{"compound": "the reaction SiH4* → SiH3* + H* on Si-terminated TaSi2(10-12) precovered with 19.6 F per nm²", "system": "1.53 nm² cell", "method": "rev-vdW-DF2", "remark": "this method missed its lab check on clean surfaces' barriers; the layer has a lower arrangement that the search missed; the surface itself rearranges; may include a further rebuilding of the surface; only an estimate, as no saddle converged; a reactant or product has no intact minimum; it binds differently on the clean surface", "TS energy shift, covered minus clean surface, gas-referenced [eV]": 2.99}
{"compound": "H interstitial in amorphous In-Si-Zn-O (In:Si:Zn = 3:1:2)", "system": "model 5 (145 atoms/cell), Fermi level at E_C, reservoir ½H2", "method": "r²SCAN", "remark": "a learned potential made the glass; not checked against measurements; includes a lasting rearrangement of the glass", "formation energy of the charge -1 defect at its most stable site as an OH group with two electrons trapped alongside [eV]": -0.02}
{"compound": "PtAl2", "space_group": "Fm-3m", "system": "Sb diffusion via vacancies, replacing aluminum, with an aluminum-site vacancy as its partner", "method": "RPBE on r2SCAN geometries", "remark": "the same calculation in r2SCAN missed its lab check", "Q at fixed vacancy concentration [eV]": 0.88}
{"compound": "hydrogen interstitial near the interface between monoclinic ZrO2(001) and amorphous SiO2", "system": "within amorphous SiO2, 6.8 Å off interface 2, attached to 1 O in charge state q = +1, to 1 Si in charge state q = -1", "method": "r²SCAN", "remark": "one site in one model; its depth differs with its charge; the same calculation in HSE06 missed its lab check", "effective correlation energy U_eff at charge state 0 [eV]": -1.12}